Calculated properties

Crystal	Space group	Case	Theory	Remark	Result
intermetallic NbCuAu7In	Cm	(113) surface plane	r2SCAN	on the second side of (113), next to Nb	dissociation barrier of adsorbed H2 (r2SCAN) 0.31 eV; energy of the H2 dissociation transition state with the r2SCAN functional -0.29 eV; r2SCAN energy of H2 fragments coadsorbed on neighboring sites -0.37 eV
Sc2O (scandium oxide)	P-3m1	(01-11) surface plane	r2SCAN	on (01−11), next to Sc	dissociation barrier of adsorbed H2 (r2SCAN) 0.09 eV; energy of the H2 dissociation transition state with the r2SCAN functional -0.04 eV; r2SCAN energy of H2 fragments coadsorbed on neighboring sites -1.07 eV
Mg2PN3	Cc	(010) surface plane	r2SCAN	on (010), next to Mg and N	dissociation barrier of adsorbed H2 (r2SCAN) 0.34 eV; Ea(H2(g) dissociative adsorption, r2SCAN) 0.17 eV; r2SCAN energy of H2 fragments coadsorbed on neighboring sites 0.10 eV; energy of the H2 dissociation transition state with the r2SCAN functional 0.17 eV
Pd2Nb5Mo2N6 (palladium niobium molybdenum nitride)	R3m	(0001) surface plane	r2SCAN	on (0001), next to Pd	dissociation barrier of adsorbed H2 (r2SCAN) 0.16 eV; energy of the H2 dissociation transition state with the r2SCAN functional -0.15 eV; r2SCAN energy of H2 fragments coadsorbed on neighboring sites -0.78 eV
Rh4Zr3Te4 (rhodium zirconium telluride)	P-43m	(110) surface plane	r2SCAN	on (110), next to Rh	dissociation barrier of adsorbed H2 (r2SCAN) 0.05 eV; energy of the H2 dissociation transition state with the r2SCAN functional -0.61 eV; r2SCAN energy of H2 fragments coadsorbed on neighboring sites -0.70 eV
Mg3Rh2Cu2CdSb4	P-4m2	(001) surface plane	r2SCAN	on the first side of (001), next to Cu	dissociation barrier of adsorbed H2 (r2SCAN) 0.63 eV; Ea(H2(g) dissociative adsorption, r2SCAN) 0.49 eV; energy of the H2 dissociation transition state with the r2SCAN functional 0.49 eV
intermetallic TiNiCuSn	F-43m	(110) surface plane	r2SCAN	on (110), next to Ni and Ti	dissociation barrier of adsorbed H2 (r2SCAN) 0.29 eV; energy of the H2 dissociation transition state with the r2SCAN functional -0.10 eV
RhBiSb	P21/c	(100) surface	r2SCAN	on (100), next to Rh	dissociation barrier of adsorbed H2 (r2SCAN) 0.07 eV; energy of the H2 dissociation transition state with the r2SCAN functional -0.18 eV; r2SCAN energy of H2 fragments coadsorbed on neighboring sites -0.20 eV
Ti2GeSi3	Amm2	(001) surface plane	r2SCAN	on the Si side of (001), next to Ti	dissociation barrier of adsorbed H2 (r2SCAN) 0.63 eV; Ea(H2(g) dissociative adsorption, r2SCAN) 0.57 eV; energy of the H2 dissociation transition state with the r2SCAN functional 0.57 eV
distrontium stannate	Pbam	(111) surface plane	r2SCAN	on (111), next to O and Sr	dissociation barrier of adsorbed H2 (r2SCAN) 0.09 eV; energy of the H2 dissociation transition state with the r2SCAN functional -0.02 eV; r2SCAN energy of H2 fragments coadsorbed on neighboring sites -0.36 eV
intermetallic Rh2Pd6ZnIn7	P4/mmm	(110) surface plane	r2SCAN	on (110), next to Rh	dissociation barrier of adsorbed H2 (r2SCAN) 0.02 eV; r2SCAN energy of H2 fragments coadsorbed on neighboring sites -0.56 eV; energy of the H2 dissociation transition state with the r2SCAN functional -0.51 eV
SrPdAs (strontium palladium arsenide)	P6_3/mmc	(10-12) surface plane	r2SCAN	on (10−12), next to Pd	dissociation barrier of adsorbed H2 (r2SCAN) 0.06 eV; energy of the H2 dissociation transition state with the r2SCAN functional -0.12 eV
NiZnAs (nickel zinc arsenide)	F-43m	(210) surface plane	r2SCAN	on (210), next to Ni	dissociation barrier of adsorbed H2 (r2SCAN) 0.12 eV; energy of the H2 dissociation transition state with the r2SCAN functional -0.17 eV
intermetallic Ti4PdZnGa10	Immm	(111) surface plane	r2SCAN	on (111), next to Ti	dissociation barrier of adsorbed H2 (r2SCAN) 0.38 eV; energy of the H2 dissociation transition state with the r2SCAN functional -0.08 eV
Lu2Mg2NiCuBi4	R3m	(01-18) surface plane	r2SCAN	on the second side of (01−18), next to Ni	dissociation barrier of adsorbed H2 (r2SCAN) 0.04 eV; energy of the H2 dissociation transition state with the r2SCAN functional -0.58 eV
Pd8AsS	P-4	(100) surface plane	r2SCAN	on (100), next to Pd	dissociation barrier of adsorbed H2 (r2SCAN) 0.18 eV; energy of the H2 dissociation transition state with the r2SCAN functional -0.25 eV; r2SCAN energy of H2 fragments coadsorbed on neighboring sites -0.98 eV